First-principles data

rearranged form of bare monoclinic HfO2(001), then modified (added HCl: 0.9 per nm²), recoil ejection of Cl from the surface, Cl sitting 0.86 Å below the top atom, 2-fold coordinated to substrate Hf, kicked straight out along the normal, lateral cell area 1.06 nm², 0 K by r2SCAN+rVV10 on r2SCAN geometries (remark: not checked against measurements) -> rigid dissociation energy for loss of neutral Cl (no atoms relaxed) 6.06 eV
Si(100)-(2×1), with one H on each dimer atom, then modified (added HF: 3.4 per nm²), recoil ejection of F from the surface, kick along the outward normal to the F atom, which has 1 F-Si bond to the surface and is outermost, 1.18 nm² cell at 0 K by r2SCAN+rVV10 on r2SCAN geometries (remark: the same calculation in r2SCAN missed its lab check on differences between elements' cohesive energies) -> rigid dissociation energy for loss of neutral F (no atoms relaxed) 6.77 eV